Calculated properties

Q: What does PBEsol give for SnTaS₂ (P6₃/mmc, No. 194)?
A: The density ρ is 7.40 g/cm3 and the DOS at EF is 0.23 per eV per atom.
When it is measured, the density is 7.31 g/cm³ (density from cell, neutron powder diffraction).

Task: estimate the r2SCAN result for cubic Mg₃AsBr₃.
Answer: electronic part of the relative permittivity at the r²SCAN level 4.95

Task: estimate the HSE06 result for GaAl₂N₃ (Cmc2₁, No. 36).
Answer: magnetic moment per atom 0.00 Bohr magnetons per atom

Task: estimate the r2SCAN+rVV10 result for MgZr₂Te (Fm3̄m, No. 225).
Answer: density ρ 6.34 g/cm3, ΔE vs. competing phases 482 meV/atom, cohesive energy of the solid 4.17 eV atom⁻¹ and DOS at EF 1.00 per eV per atom

Task: estimate the r2SCAN result for lithium gallium oxide (Pna2₁, No. 33).
Answer: hole effective mass in the heaviest direction 4.25 m₀, vertical energy spacing from the valence band edge to the next band below 0.09 eV, smallest vertical gap to the next band up among states near the conduction band edge 3.13 eV, minimum splitting between the top two valence bands near the VBM 0.01 eV, energy of the lowest opposite-spin conduction state above the conduction band minimum 0.00 eV and absolute VBM offset between spin channels 0.00 eV

Task: estimate the r2SCAN result for A15 Ti₃Ir (Pm3̄n, No. 223).
Answer: E_f -0.61 eV atom⁻¹

Q: What does PBEsol give for Li₂Tl (Cmcm, No. 63)?
A: The line resistivity at 8 nm linewidth and 300 K (square cross-section) is 24.4 μΩ·cm.

Task: estimate the r2SCAN result for thallium(I) orthovanadate (P6₃, No. 173).
Answer: E_f -1.69 eV atom⁻¹

Q: What does r2SCAN+rVV10 give for LaSbS (P4/nmm)?
A: The mean atomic volume is 26.3 A^3/atom.

Task: estimate the PBEsol result for Cs₄PtAu₃ (C2/m, No. 12).
Answer: mean atomic volume 37.0 A^3/atom

Q: What does r2SCAN, of the electrons alone, at long wavelengths give for LaPaO₄ (P4/mmm, No. 123)?
A: The refractive index (RI) is 2.271 and the double refraction is 0.083.

Q: What does r2SCAN give for Na5Hf2F13 (C2/m)?
A: The magnetic moment per atom is 0.00 Bohr magnetons per atom.